Within r²SCAN+rVV10, the reaction [C2H5O]* + Ru(chd)(CO)3 → [C2H5O]Ru(chd)(CO)2* + CO (Ru(chd)(CO)3 = tricarbonyl(1,3-cyclohexadiene)ruthenium) at a full inhibitor layer of ethanol (bound by EtOH → C2H5O* + ½ H2; 5.7 per nm²) on Ru (0001), bare (1.57 nm² supercell) is found to have a Bader charge of the reacting O atom at the transition state of -1.11 e, a Bader charge of the reacting Ru atom at the transition state of 0.76 e and a Bader charge of the reacting C atom at the transition state of 0.80 e. Within B3LYP-D4/C-PCM, intermediate IM2 in the Ge-Si bond-breaking reaction of HF₂⁻(aq) with the SiGe model cluster Ge(OH)₂F-SiH₃ (3 further explicit waters, etchant at 1 mol/L, associative path; at this point: adduct) is found to have a Ge–Si distance to the leaving group of 2.404 angstrom. the (110) cubic copper surface (space group #225) (unreconstructed surface) was studied in DFT-PBEsol (remark: not checked against measurements), where its E_surf equals 1.89 J m⁻². When Cu (Fm-3m) is measured, the mean surface energy is 1.65 J/m². An O atom (neighbours Ga at 1.92 Å (which has 4 O), Zn at 2.03 Å (4 O), Zn at 2.07 Å (3 O), In at 2.12 Å (5 O); 2.48 Å from the defect) at an O vacancy (charge 0; the missing O was bonded to 2 In and 1 Zn; nearest metals Zn at 1.7 Å, In at 1.9 Å, In at 2.4 Å, Zn at 2.9 Å and Zn at 3.1 Å) in InGaZnO₄ quenched into the amorphous state at 270 K ps⁻¹ was studied in r²SCAN with a full core hole (remark: such values missed their lab check; a learned potential made the glass), where its defect-induced shift of the same atom's O K-edge onset equals -0.54 eV and its O K-edge NEXAFS centroid shift referenced to the same atom without the defect equals -0.26 eV. The Feᵢ defect in α-quartz silica (space group #154) (lowest-energy configuration for each charge state) was studied in DD-r²SCAN (remark: the supercell may bias an open shell's anisotropy; not checked against measurements), where its algebraically smallest eigenvalue of Pij, the elastic dipole tensor, in the +1 charge state with EF at the valence-band edge (positive if the crystal expands) equals 1.5 eV, its middle principal elastic dipole moment at charge +1, Fermi level at VBM (sign convention: positive expands the crystal) equals 1.7 eV and its highest principal component of the elastic dipole tensor, P_max (charge state +1, Fermi level at the valence band maximum, positive for expansion of the host) equals 5.0 eV. A C atom (bonded to H and 2 O) of intact adsorbed HCOOH on Mo(110) with half a monolayer of O adsorbed at three-fold hollows in a (2×1) pattern (surface concentration Γ = 0.89 nm⁻²) was studied in RPBE ΔSCF on r²SCAN+rVV10 geometries (remark: not checked against measurements; at best metastable, as a reacted form is lower), where its EB(C 1s) + φ(adsorbate-free surface) − EB(C 1s of gaseous HCOOH, site bonded to H and 2 O) equals -3.30 eV. a free-standing (110) film of 2 cation layers cut from non-polar orthorhombic (Pbcn) HfO2 (indexed on a 4.9 × 5.7 × 5.2 Å cell, bare) was studied in r²SCAN+rVV10 (remark: the same calculation in HSE06 missed its lab check; the k-mesh can miss a band edge), where its ionisation energy from the bulk band edge (mean of both faces) equals 7.13 eV. ZrCl4 adsorbed on a full inhibitor layer of butanethiol (bound by BuSH → C4H9S* + ½ H2; 5.6 per nm²), less one molecule per cell, on TiN (100), bare (1.78 nm² periodic slab, gas held at 10 Pa) was studied in transition-state theory on optB88-vdW//r²SCAN+rVV10 (remark: not checked against measurements; its electronic state is in doubt; the reference layer relaxed to a lower form; with estimated vibrations), where its log10(θ) at adsorption-desorption equilibrium for the intact molecule, 250 °C, reactions ignored equals -8.4. Within DFT-PBEsol, the band of the antisymmetric C-H stretch of CH3 bonded to N (the lower in wavenumber of 2 such; 5 modes per cell) at the reacting site after the step Si-H* + HfCp(NMe2)3 → Si-Hf(C5H5)(NMe2)2* + HNMe2 on 2×1-reconstructed (100) face of silicon with one hydrogen atom chemisorbed on every dimer atom (cell area 1.2 nm²) (remark: the product may have lower forms) is found to have an intensity-weighted average harmonic wavenumber of 2915 cm-1. Within rev-vdW-DF2//r²SCAN+rVV10, the etch step *Al + *OH + HBr(g) → *Al-Br + H2O(g) (HBr turning OH into H2O) on amorphous Al₂O₃ with an OH coverage of 7.2 nm⁻² (1.11 nm² surface cell) (remark: not checked against measurements; a better way to the gas may need less; one patch of a glass that a learned potential made; other bonds change too; the surface is metastable, as it has a lower form) is found to have a desorption energy of the product molecule of 0.47 eV. polar o-HfO₂ with 3.12% of the cations replaced by Ba and 1.56% of the O sites left vacant as compensation (biaxially strained (+3%) (111) film, single Hf₃₁BaO₆₃ SQS, coherent polarization reversal by exchange of the polar and nonpolar spacer layers) was studied in r²SCAN+rVV10 (remark: this method missed its lab check; real films switch at far lower fields), where its homogeneous-switching coercive field from the path's steepest slope, forward equals 9.5 MV/cm and its Ec,int from the path's maximum slope, backward direction equals 9.6 MV/cm. The reaction Hhfac → C5HF6O2* + H* (by C-H scission; Hhfac = hexafluoroacetylacetone (enol)) on W (110), bare (1.13 nm² supercell) was studied in r²SCAN+rVV10, where its C–H separation at the saddle point for the bond that breaks equals 1.29 angstrom and its lower bound on the magnitude of the imaginary vibrational frequency at the transition state equals 494 cm-1.